Relaxed structures from a DFT study of C on O's site next to Sn on In's site in In2O3 (Ia-3)

They can include metastable forms and reference structures, such as a clean host or a free molecule. Learned potentials proposed many of the starting structures, and made any amorphous part.

A periodic cell (CIn63O95Sn, net moment 1 μB), relaxed in r2SCAN:
160
Lattice="-10.1569 0 10.1569 -10.1569 0 -10.1569 0 -10.1569 -10.1569" pbc="T T T"
In -10.496 -10.146 -17.778
O -8.95 -9.033 -16.812
O -11.722 -8.958 -16.354
In -10.155 -7.616 -15.584
In -7.618 -9.813 -15.238
O -13.668 -8.962 -14.125
O -11.278 -6.658 -14.051
O -9.04 -8.589 -14.04
O -6.271 -9.041 -13.668
In -4.733 -10.155 -12.693
In -12.7 -7.633 -12.688
In -7.613 -7.617 -12.701
In -10.497 -5.084 -12.707
O -11.354 -9.063 -11.707
O -8.94 -6.188 -11.736
O -14.126 -8.65 -11.363
O -3.964 -8.579 -11.357
O -6.187 -6.65 -11.359
O -8.587 -8.957 -11.276
O -11.687 -6.294 -11.322
O -11.273 -3.509 -11.343
In -10.154 -7.613 -10.513
In -12.701 -9.848 -10.163
In -2.54 -9.804 -10.155
In -7.613 -5.422 -10.16
In -12.676 -4.709 -10.153
In -15.221 -7.597 -9.832
In -5.081 -7.616 -9.811
In -10.148 -2.524 -9.804
C -13.571 -6.36 -9.111
O -6.658 -8.953 -9.039
O -16.753 -8.942 -9.049
O -1.121 -8.575 -8.961
O -9.047 -6.646 -8.964
O -3.511 -6.277 -9.038
O -8.57 -3.878 -9.043
O -11.72 -1.175 -9.039
O -11.254 -8.587 -8.937
O -14.14 -3.433 -8.928
O -3.889 -9.04 -8.585
O -6.279 -6.194 -8.586
O -16.484 -6.135 -8.551
O -11.318 -3.901 -8.553
O -8.944 -1.1 -8.585
O -13.937 -9.156 -8.498
Sn -12.678 -7.623 -7.661
In -5.428 -10.155 -7.616
In -17.763 -7.608 -7.619
In -7.626 -7.616 -7.62
In -2.542 -7.617 -7.614
In -9.81 -5.069 -7.626
In -4.734 -5.084 -7.613
In -14.905 -5.04 -7.636
In -12.693 -2.518 -7.609
In -7.612 -2.538 -7.617
O -11.354 -6.242 -6.671
O -1.2 -6.193 -6.652
O -8.99 -9.042 -6.637
O -6.274 -3.966 -6.645
O -16.431 -3.947 -6.636
O -14.041 -1.107 -6.634
O -11.807 -8.91 -6.262
O -16.345 -8.59 -6.278
O -6.212 -8.584 -6.276
O -14.077 -6.7 -6.299
O -3.967 -6.656 -6.271
O -9.036 -3.509 -6.273
O -11.267 -1.558 -6.269
O -18.746 -6.27 -6.19
O -8.596 -6.272 -6.198
O -13.669 -3.895 -6.189
O -3.502 -3.894 -6.191
O -6.648 -1.199 -6.191
In -10.15 -7.616 -5.42
In -5.079 -2.554 -5.411
In -15.237 -2.534 -5.418
In -7.622 -9.815 -5.074
In -12.694 -5.427 -5.083
In -2.54 -5.432 -5.072
In -17.778 -4.73 -5.078
In -7.617 -4.735 -5.076
In -12.69 -0.339 -5.074
In -15.234 -7.626 -4.738
In -5.085 -7.62 -4.73
In -10.152 -2.537 -4.735
O -13.658 -8.961 -3.966
O -16.801 -6.277 -3.973
O -6.652 -6.278 -3.966
O -11.724 -3.887 -3.972
O -1.569 -3.878 -3.963
O -8.584 -1.197 -3.961
O -9.051 -8.589 -3.879
O -11.277 -6.651 -3.895
O -16.354 -3.506 -3.878
O -6.196 -3.515 -3.874
O -14.115 -1.578 -3.88
O -3.969 -1.568 -3.874
O -6.282 -9.047 -3.51
O -14.041 -6.198 -3.53
O -3.885 -6.202 -3.495
O -19.118 -3.959 -3.51
O -8.961 -3.962 -3.508
O -11.353 -1.121 -3.504
In -12.699 -7.616 -2.54
In -7.624 -7.618 -2.541
In -15.58 -5.082 -2.545
In -10.503 -5.078 -2.542
In -5.42 -5.081 -2.523
In -12.695 -2.552 -2.542
In -17.777 -2.541 -2.535
In -7.616 -2.541 -2.537
In -2.54 -2.534 -2.537
In -14.895 -0.018 -2.547
In -9.811 -0.003 -2.539
O -11.354 -9.036 -1.573
O -8.973 -6.195 -1.573
O -14.036 -3.981 -1.574
O -3.887 -3.931 -1.576
O -16.434 -1.121 -1.569
O -6.278 -1.11 -1.572
O -6.226 -6.652 -1.205
O -11.272 -3.515 -1.199
O -19.196 -1.567 -1.194
O -9.041 -1.571 -1.197
O -8.586 -8.96 -1.11
O -11.735 -6.275 -1.124
O -16.802 -3.883 -1.119
O -6.652 -3.877 -1.111
O -13.664 -1.233 -1.116
O -3.504 -1.183 -1.116
In -10.161 -7.615 -0.345
In -15.237 -2.55 -0.344
In -5.08 -2.525 -0.344
In -7.628 -5.418 -0.002
In -12.699 -4.738 0.002
In -17.758 -0.332 0.003
In -7.62 -0.341 -0.002
In -10.154 -2.547 0.339
O -8.596 -3.878 1.118
O -11.715 -1.212 1.114
O -9.046 -6.653 1.197
O -14.122 -3.513 1.2
O -16.346 -1.567 1.198
O -6.209 -1.557 1.196
O -11.358 -3.965 1.572
O -8.957 -1.115 1.568
In -9.814 -5.081 2.54
In -12.698 -2.546 2.541
In -7.619 -2.537 2.538
In -15.568 -0.014 2.548
In -10.496 -0.017 2.529
O -14.045 -1.155 3.531
O -9.048 -3.5 3.88
O -11.275 -1.538 3.887
O -6.654 -1.193 3.964
In -12.716 -0.347 5.072
In -10.16 -2.534 5.425
O -8.591 -1.197 6.199
O -11.361 -1.105 6.641
In -9.815 -0.003 7.626

A periodic cell (CIn127O191Sn, charge +2, net moment 1 μB), relaxed in r2SCAN:
320
Lattice="10.1569 10.1569 -10.1569 -10.1569 10.1569 10.1569 10.1569 -10.1569 10.1569" pbc="T T T"
In 12.689 7.618 -7.614
In 9.811 10.153 -7.613
O 11.266 6.642 -6.276
O 9.031 8.578 -6.279
O 6.633 6.263 -6.204
O 8.585 11.352 -6.19
In 12.69 5.421 -5.078
In 7.609 9.804 -5.097
In 5.047 12.701 -4.761
In 10.152 7.608 -4.744
O 8.585 6.266 -3.969
O 6.616 11.343 -3.99
O 3.961 6.644 -3.884
O 6.19 8.576 -3.897
O 6.28 3.964 -3.51
O 11.35 6.205 -3.501
O 8.951 9.032 -3.515
O 3.858 11.271 -3.527
In 7.604 7.591 -2.566
In 5.379 10.132 -2.587
In 7.546 12.697 -2.597
In 2.544 2.543 -2.502
In 7.627 2.543 -2.534
In 4.732 5.071 -2.539
In 9.816 5.075 -2.542
In 14.882 5.081 -2.533
In 4.723 15.238 -2.541
In 2.538 17.761 -2.512
O 11.357 3.958 -1.575
O 6.272 6.18 -1.571
O 3.87 9.033 -1.575
O 8.881 11.204 -1.579
O 6.206 1.579 -1.187
O 16.347 1.571 -1.195
O 3.97 3.515 -1.188
O 14.116 3.507 -1.199
O 9.039 6.671 -1.194
O 11.278 8.607 -1.175
O 6.15 11.712 -1.231
O 3.956 13.669 -1.205
O 1.568 1.199 -1.087
O 11.728 1.185 -1.119
O 8.596 3.894 -1.113
O 3.5 6.271 -1.12
O 13.657 6.283 -1.111
O 6.616 8.916 -1.147
O 1.572 11.358 -1.107
O 3.509 16.43 -1.101
In 10.161 2.537 -0.346
In 5.055 7.595 -0.35
In 7.511 10.447 -0.081
In 7.624 0.348 0.006
In 17.775 0.346 0.008
In 2.541 4.738 0.015
In 12.694 4.732 -0.003
In 7.624 5.436 -0.004
In 2.547 9.82 0.001
In 2.529 14.891 0.001
In 15.228 2.535 0.346
In 10.171 7.624 0.34
In 5.08 12.721 0.33
In -0.009 17.77 0.349
In 5.087 2.547 0.353
In 0.005 7.624 0.352
O 3.514 1.204 1.123
O 13.653 1.181 1.113
O 6.663 3.902 1.118
O 1.579 6.287 1.127
O 11.73 6.289 1.116
O 8.644 9.144 1.14
O 3.562 11.358 1.11
O 1.559 16.429 1.119
O -1.117 1.567 1.207
O 9.052 1.561 1.199
O 1.119 3.514 1.212
O 11.264 3.522 1.193
O 6.224 6.687 1.192
O 3.985 8.602 1.198
O -1.137 11.738 1.197
O 1.118 13.656 1.198
O 6.389 11.295 1.54
O 11.346 -1.194 1.57
O 1.191 -1.118 1.58
O 6.281 1.125 1.576
O 16.423 1.111 1.569
O 3.894 3.974 1.576
O 14.03 3.956 1.566
O -1.193 6.199 1.579
O 8.972 6.274 1.575
O 1.21 9.055 1.572
O 3.882 14.125 1.568
O -1.214 16.336 1.562
In 7.6 -2.529 2.546
In 4.734 0.006 2.541
In 9.81 -0.018 2.54
In 14.879 -0.009 2.533
In 2.546 2.546 2.543
In 7.624 2.542 2.537
In 12.685 2.536 2.53
In 17.77 2.535 2.538
In 0.349 5.086 2.546
In 5.442 5.098 2.532
In 10.503 5.088 2.538
In -2.532 7.619 2.541
In 2.553 7.634 2.54
In 7.636 7.668 2.529
In -0.344 10.164 2.536
In 4.771 10.179 2.529
In 2.547 12.7 2.537
In 0.337 15.229 2.537
In 12.718 7.593 2.557
Sn 9.916 10.213 2.56
O 6.272 -1.105 3.515
O 16.421 -1.128 3.496
O 1.198 1.119 3.518
O 11.348 1.102 3.491
O -1.195 3.962 3.511
O 8.962 3.976 3.491
O 3.903 6.21 3.503
O 14.041 6.173 3.519
O 6.325 9.079 3.499
O 1.207 11.275 3.501
O -1.212 14.114 3.499
O 3.872 16.356 3.514
O 9.157 8.694 3.803
O 11.278 -3.5 3.906
O 9.038 -1.579 3.887
O 3.966 1.579 3.886
O 14.103 1.559 3.868
O 6.203 3.532 3.877
O 16.348 3.502 3.874
O 6.683 6.315 3.948
O 11.271 6.65 3.886
O 1.134 6.659 3.888
O -1.108 8.592 3.882
O 8.63 11.36 3.944
O 3.986 11.734 3.863
O 6.211 13.67 3.866
O 6.636 -3.872 3.972
O 3.504 -1.192 3.966
O 13.656 -1.215 3.957
O 8.587 1.199 3.962
O 1.576 3.887 3.97
O 11.722 3.878 3.958
O -3.506 6.271 3.959
O 3.544 8.976 3.955
O -1.573 11.356 3.959
O 1.565 14.037 3.96
In 5.069 -2.529 4.741
In 15.23 -2.55 4.723
In 0.001 2.541 4.726
In 10.154 2.539 4.729
In 5.097 7.633 4.723
In -0.001 12.694 4.731
In 12.7 -4.741 5.1
In 7.617 -0.339 5.083
In 2.542 0.35 5.075
In 12.679 0.334 5.067
In -2.539 4.734 5.064
In 7.632 4.75 5.064
In 2.551 5.431 5.067
In 12.69 5.414 5.087
In -2.532 9.814 5.082
In 7.631 9.848 5.084
In 2.549 10.508 5.067
In -2.543 14.885 5.069
In 10.146 -2.529 5.447
In 5.092 2.545 5.411
In 0.005 7.623 5.417
In 10.183 7.631 5.423
In -5.06 12.692 5.449
In 5.083 12.707 5.414
O 8.585 -3.872 6.218
O 1.571 -1.197 6.193
O 11.721 -1.2 6.198
O 6.649 1.205 6.194
O 3.511 3.893 6.204
O 13.653 3.875 6.195
O -1.569 6.28 6.184
O 8.601 6.302 6.167
O 1.576 8.962 6.184
O -3.496 11.351 6.206
O 6.663 11.376 6.189
O 3.509 14.04 6.189
O 3.959 -3.506 6.279
O 6.191 -1.565 6.281
O 1.106 1.587 6.296
O 11.26 1.566 6.271
O -1.11 3.497 6.286
O 9.041 3.522 6.269
O -6.199 6.644 6.284
O 3.972 6.663 6.26
O -3.96 8.59 6.28
O 6.211 8.605 6.26
O 1.12 11.722 6.27
O -1.115 13.665 6.272
O 3.885 1.121 6.644
O -3.903 3.973 6.619
O 6.287 3.972 6.633
O 8.974 9.055 6.61
O 3.889 11.278 6.632
O 6.266 -6.194 6.659
O 11.349 -3.971 6.652
O 8.952 -1.106 6.658
O 1.211 6.18 6.663
O 11.356 6.192 6.653
O -1.19 9.035 6.654
O -6.255 11.282 6.692
In 7.613 -7.609 7.645
In 9.812 -5.071 7.648
In 2.545 -2.539 7.616
In 7.612 -2.531 7.632
In 12.684 -2.543 7.62
In 0.345 -0.033 7.587
In 5.425 0.001 7.615
In 10.499 0.004 7.625
In 2.568 2.539 7.604
In 7.619 2.543 7.614
In 12.682 2.539 7.614
In -0.357 5.108 7.596
In 4.768 5.105 7.58
In 9.81 5.083 7.616
In -2.545 7.624 7.613
In 2.553 7.645 7.593
In 7.633 7.629 7.604
In -4.717 10.155 7.641
In 0.346 10.158 7.617
In 5.429 10.172 7.608
In 2.541 12.692 7.612
O 11.356 -6.188 8.608
O 6.27 -3.961 8.592
O 3.873 -1.103 8.591
O 8.956 1.123 8.589
O 11.344 3.962 8.588
O -3.888 6.201 8.578
O 6.286 6.21 8.572
O -6.275 9.042 8.596
O 3.89 9.058 8.581
O -1.192 11.275 8.588
O 8.956 11.27 8.598
O 1.195 3.991 8.713
O 3.978 3.527 8.948
O 9.036 -3.5 8.974
O 11.272 -1.567 8.964
O 6.638 -1.193 9.05
O 1.558 1.206 9.001
O 6.183 1.573 8.957
O -1.627 3.892 8.96
O 8.573 3.884 9.044
O 3.541 6.321 9.014
O -1.124 6.638 8.963
O 9.037 6.652 8.951
O 1.12 8.561 8.964
O 11.268 8.586 8.974
O 6.665 8.97 9.023
O 8.587 -6.273 9.067
O -3.499 8.958 9.052
In -0.084 2.521 9.546
In 10.157 -7.615 9.83
In 5.075 -2.54 9.816
In 10.15 2.543 9.815
In -5.084 7.625 9.818
In 5.107 7.65 9.802
In 2.642 4.805 10.099
In -2.562 5.439 10.142
In 7.614 -4.728 10.168
In 2.538 -0.337 10.152
In 7.616 0.345 10.155
In 7.603 5.419 10.152
In -7.618 9.813 10.172
In 2.533 9.798 10.154
In 5.054 2.51 10.499
In -0.015 7.594 10.501
O 6.643 -6.277 11.273
O 8.591 -1.19 11.275
O 3.469 1.192 11.3
O -3.521 3.905 11.25
O 6.577 3.878 11.267
O 1.518 6.092 11.308
O 6.173 6.636 11.347
O 3.943 8.558 11.347
O -1.569 8.95 11.274
O 8.578 8.953 11.276
O 6.188 -3.501 11.361
O 3.94 -1.568 11.354
O -3.967 6.657 11.357
O -6.197 8.589 11.364
C -0.447 1.992 11.647
O 6.251 1.108 11.723
O 3.745 3.928 11.723
O -1.214 6.181 11.735
O 1.188 -1.112 11.784
O 0.606 2.916 11.761
In 5.421 -5.085 12.691
In 4.745 -0.034 12.709
In 7.598 2.535 12.695
In -2.493 2.627 12.677
In -4.747 5.093 12.702
In 5.396 5.064 12.69
In 2.541 7.59 12.699
In 7.609 7.605 12.691
In 2.572 2.464 12.807
In 0.278 5.124 12.81
O 6.286 -1.126 13.673
O 3.865 6.166 13.656
O 1.241 1.007 13.818
O -1.2 4.012 13.783
O 6.167 3.503 14.028
O 3.524 -1.224 14.138
O 3.999 1.526 14.078
O 1.568 3.868 14.106
In 5.093 -2.56 14.906
In 0.009 2.545 14.972
In 2.602 0.294 15.329
In -2.569 4.76 15.284
O 1.578 -1.21 16.392
O 3.503 3.868 16.352
O 1.133 1.572 16.482
O -1.119 3.511 16.479
In 0.344 0 17.803

A periodic cell (CIn127O191Sn, net moment 1 μB), relaxed in r2SCAN:
320
Lattice="10.1569 10.1569 -10.1569 -10.1569 10.1569 10.1569 10.1569 -10.1569 10.1569" pbc="T T T"
In 7.618 7.639 -7.608
In 9.813 10.166 -7.618
O 11.275 6.649 -6.273
O 9.043 8.6 -6.266
O 6.644 6.262 -6.188
O 8.586 11.36 -6.192
In 12.696 5.426 -5.079
In 7.622 9.819 -5.07
In 10.16 7.622 -4.733
In 5.078 12.695 -4.734
O 8.589 6.273 -3.967
O 6.649 11.356 -3.958
O 3.963 6.648 -3.877
O 6.197 8.586 -3.875
O 6.274 3.959 -3.525
O 11.353 6.195 -3.508
O 8.962 9.039 -3.501
O 3.883 11.271 -3.508
In 7.616 2.539 -2.54
In 12.695 2.539 -2.538
In 4.735 5.078 -2.542
In 9.813 5.081 -2.539
In 14.888 5.075 -2.541
In 2.54 7.616 -2.54
In 7.62 7.617 -2.537
In 5.424 10.157 -2.536
In 2.543 12.695 -2.54
In 4.735 15.234 -2.539
In 2.537 17.774 -2.537
O 11.351 3.963 -1.573
O 6.278 6.189 -1.573
O 3.883 9.039 -1.571
O 8.959 11.274 -1.57
O 6.193 1.573 -1.201
O 16.35 1.58 -1.199
O 3.966 3.508 -1.201
O 14.115 3.507 -1.198
O 9.043 6.65 -1.197
O 11.277 8.589 -1.194
O 6.194 11.724 -1.194
O 3.97 13.663 -1.197
O 1.573 1.198 -1.119
O 11.723 1.2 -1.118
O 8.584 3.883 -1.123
O 3.51 6.274 -1.115
O 13.663 6.272 -1.117
O 6.65 8.957 -1.112
O 1.571 11.353 -1.116
O 3.511 16.434 -1.118
In 10.155 2.541 -0.345
In 5.081 7.615 -0.345
In 7.616 0.347 0.001
In 17.775 0.354 -0.001
In 2.542 4.731 -0.001
In 12.694 4.734 0.001
In 7.62 5.424 0.001
In 2.544 9.81 -0.003
In 7.617 10.5 0.001
In 2.544 14.892 -0.003
In 5.079 2.541 0.345
In 15.234 2.541 0.345
In 0.009 7.605 0.339
In 10.161 7.622 0.344
In 5.078 12.694 0.347
In 0.004 17.788 0.352
O 3.509 1.201 1.115
O 13.662 1.204 1.115
O 6.65 3.882 1.115
O 1.574 6.272 1.117
O 11.728 6.278 1.116
O 8.59 8.96 1.116
O 3.502 11.353 1.119
O 1.584 16.434 1.114
O -1.116 1.583 1.197
O 9.039 1.572 1.194
O 1.12 3.508 1.196
O 11.271 3.51 1.195
O 6.196 6.648 1.197
O 3.967 8.585 1.197
O -1.096 11.726 1.221
O 1.11 13.666 1.194
O 1.203 -1.107 1.574
O 11.346 -1.111 1.57
O 6.275 1.118 1.569
O 16.429 1.117 1.571
O 3.884 3.965 1.57
O 14.037 3.966 1.57
O -1.196 6.192 1.573
O 8.962 6.198 1.568
O 1.209 9.036 1.568
O 6.272 11.272 1.573
O 3.878 14.116 1.572
O -1.164 16.412 1.606
In 2.541 -2.537 2.539
In 12.69 -2.534 2.539
In 4.734 0.002 2.54
In 9.808 0.001 2.539
In 14.888 0.001 2.539
In -2.54 2.541 2.54
In 2.542 2.542 2.541
In 7.616 2.541 2.54
In 12.695 2.541 2.539
In 0.346 5.076 2.541
In 5.425 5.079 2.541
In 10.5 5.08 2.539
In -2.539 7.614 2.539
In 2.545 7.614 2.539
In 7.619 7.618 2.54
In -0.335 10.139 2.526
In 4.732 10.156 2.54
In 9.815 10.159 2.538
In 2.531 12.696 2.536
In 0.346 15.244 2.531
O 6.274 -1.118 3.506
O 16.43 -1.107 3.525
O 1.198 1.121 3.51
O 11.352 1.117 3.507
O -1.196 3.964 3.509
O 8.958 3.964 3.502
O 3.882 6.195 3.509
O 14.038 6.192 3.509
O 6.275 9.04 3.506
O 1.169 11.271 3.519
O -1.196 14.072 3.488
O 3.881 16.35 3.508
O 11.272 -3.507 3.881
O 9.04 -1.573 3.881
O 3.964 1.571 3.88
O 14.117 1.572 3.882
O 6.193 3.509 3.884
O 16.351 3.505 3.882
O 1.111 6.656 3.88
O 11.273 6.65 3.881
O -1.116 8.619 3.885
O 9.043 8.588 3.88
O -1.648 11.404 3.895
O 3.946 11.728 3.881
O 6.19 13.66 3.879
O 6.647 -3.885 3.961
O 3.508 -1.197 3.963
O 13.662 -1.193 3.964
O 8.585 1.194 3.957
O 1.571 3.886 3.963
O 11.726 3.882 3.961
O -3.503 6.267 3.962
O 6.651 6.275 3.965
O 3.506 8.96 3.964
O 8.59 11.354 3.962
O 1.563 14.042 3.958
In 5.077 -2.542 4.731
In 15.234 -2.531 4.742
In 0 2.543 4.735
In 10.155 2.537 4.729
In 5.08 7.617 4.737
In 0.008 12.699 4.737
In 12.695 -4.733 5.078
In 7.618 -0.347 5.076
In 2.539 0.346 5.079
In 12.694 0.347 5.079
In -2.538 4.731 5.079
In 7.616 4.729 5.083
In 2.54 5.426 5.082
In 12.694 5.421 5.078
In -2.559 9.811 5.07
In 7.618 9.813 5.077
In 2.538 10.498 5.082
In -2.537 14.889 5.077
In 10.157 -2.54 5.422
In 5.077 2.54 5.427
In -0.001 7.623 5.424
In 10.156 7.618 5.423
In -5.078 12.687 5.421
In 5.074 12.696 5.42
O 8.588 -3.886 6.191
O 1.571 -1.196 6.196
O 11.728 -1.199 6.195
O 6.649 1.193 6.186
O 3.509 3.884 6.192
O 13.666 3.88 6.192
O -1.572 6.283 6.191
O 8.588 6.274 6.196
O 1.566 8.962 6.196
O -3.502 11.351 6.191
O 6.647 11.357 6.191
O 3.502 14.037 6.192
O 3.962 -3.509 6.276
O 6.196 -1.579 6.271
O 1.111 1.57 6.278
O 11.271 1.569 6.277
O -1.117 3.511 6.277
O 9.035 3.498 6.26
O -6.199 6.645 6.278
O 3.961 6.65 6.278
O -3.971 8.585 6.285
O 6.195 8.593 6.272
O 1.11 11.726 6.275
O -1.118 13.664 6.265
O 6.272 -6.196 6.643
O 11.355 -3.964 6.648
O 8.959 -1.12 6.649
O 3.878 1.113 6.646
O -3.882 3.963 6.649
O 1.194 6.199 6.649
O 11.353 6.196 6.647
O 8.96 9.041 6.649
O -1.205 9.053 6.638
O -6.272 11.271 6.647
O 3.878 11.274 6.647
O 6.273 3.956 6.661
In 7.617 -7.616 7.615
In 9.814 -5.083 7.614
In 7.618 -2.552 7.614
In 2.538 -2.54 7.619
In 0.347 0 7.624
In 5.419 -0.017 7.607
In 10.502 -0.005 7.618
In -2.541 2.541 7.62
In 2.532 2.543 7.614
In 7.614 2.522 7.623
In -0.35 5.083 7.617
In 4.736 5.08 7.631
In 9.817 5.07 7.607
In -2.541 7.622 7.618
In 2.539 7.619 7.62
In 7.616 7.621 7.618
In -4.736 10.155 7.622
In 0.34 10.156 7.621
In 5.424 10.161 7.617
O 11.358 -6.195 8.584
O 6.275 -3.978 8.587
O 3.881 -1.122 8.587
O 8.96 1.093 8.608
O 1.182 3.965 8.585
O 11.374 3.967 8.58
O -3.882 6.197 8.585
O 6.269 6.226 8.58
O -6.278 9.042 8.587
O 3.877 9.05 8.584
O -1.2 11.275 8.585
O 8.962 11.276 8.584
O 6.188 1.508 8.95
O 8.588 -6.277 9.039
O 9.045 -3.516 8.958
O 11.277 -1.574 8.959
O 6.65 -1.232 9.039
O 1.571 1.198 9.048
O 3.929 3.507 8.951
O -1.579 3.884 9.041
O 8.626 3.86 8.991
O 3.503 6.282 9.044
O 9.038 6.644 8.973
O -1.12 6.654 8.958
O 1.11 8.589 8.959
O 11.271 8.588 8.96
O -3.509 8.962 9.044
O 6.651 8.975 9.036
In 10.159 -7.616 9.811
In 5.077 -2.549 9.813
In -0.005 2.541 9.812
In 10.16 2.542 9.801
In -5.08 7.618 9.813
In 5.075 7.634 9.811
In 7.619 -4.737 10.157
In 2.553 -0.334 10.158
In 7.613 0.309 10.15
In 2.526 4.742 10.155
In -2.543 5.424 10.157
In 7.636 5.446 10.161
In -7.616 9.816 10.157
In 2.533 9.818 10.158
In 5.09 2.562 10.479
In -0.006 7.621 10.502
C 6.741 3.796 11.204
O 6.648 -6.276 11.273
O 8.605 -1.212 11.268
O 3.56 1.214 11.264
O -3.511 3.881 11.273
O 1.558 6.283 11.273
O -1.576 8.961 11.273
O 8.589 8.982 11.275
O 6.196 -3.51 11.355
O 3.964 -1.569 11.355
O -1.121 1.57 11.353
O 1.107 3.504 11.355
O -3.967 6.647 11.354
O 6.171 6.723 11.385
O -6.192 8.59 11.354
O 3.944 8.6 11.352
O 1.205 -1.107 11.725
O -1.203 6.193 11.727
O 6.378 1.001 11.816
O 3.827 4.022 11.763
In 5.424 -5.081 12.697
In 2.54 -2.538 12.696
In 4.745 -0.012 12.704
In -2.54 2.538 12.696
In 2.548 2.547 12.694
Sn 7.636 2.534 12.654
In -4.736 5.076 12.695
In 0.343 5.078 12.695
In 5.406 5.117 12.679
In -2.542 7.616 12.696
O 6.269 -1.152 13.688
O 1.204 1.12 13.657
O -1.2 3.962 13.663
O 3.884 6.212 13.679
O 3.967 1.568 14.036
O 6.237 3.457 14.018
O 3.507 -1.198 14.121
O 1.566 3.883 14.124
In 5.076 -2.552 14.898
In 0.002 2.54 14.888
In 2.538 0.343 15.232
In -2.541 4.731 15.233
O 3.513 3.879 16.345
O 1.571 -1.197 16.352
O 1.118 1.57 16.429
O -1.116 3.506 16.43
In 0.345 0.001 17.774
In 2.541 2.539 17.771
